First-principles data

Cu2ZnSiS2Se2 (C2, #5), Mn_Cu, sublattice concentration 1/8 / HISS (remark: doubtful: the moment doesn't fit the electron count, so bands are partly filled on this k-mesh) / computed widest gap near the Fermi level 2.357 eV / computed gap between filled and empty levels 0.000 eV / net spin moment of the cell 4.5 μB / largest spin moment on one atom 4.183 μB
Ac2S2Te (P-3m1), (11-20) surface, 7.3 Å film / r2SCAN meta-GGA / electron affinity 2.29 eV